1. double perovskite Sr₂NiReO₆: HSE06 hybrid DFT largest unsigned sphere-projected magnetic moment among nickel sites 1.74 μ_B, largest unsigned sphere-projected magnetic moment among rhenium sites 0.46 μ_B
2. AcIrF7 (space group P21): r2SCAN meta-GGA magnetic Curie temperature 4.5 K, TMF 6.4 K, ΘCW 6.4 K, bandwidth of the spin-wave dispersion 6.5 meV, magnon stiffness 15 meV Å², Aex 0.04 pJ/m
3. Fe2HfSnO6 (space group P1): r²SCAN+U effective mass of electrons at an angle of 24° to [11̄1] 0.38 m0, electron effective mass at 11° from the b axis 0.39 m0, electron effective mass at 18° from c* 0.45 m0
4. Ba₂SbO₂Se₂ (space group I4/mmm, no. 139): r2SCAN meta-GGA density of states at the Fermi level with spin-orbit coupling 0.16 per eV per atom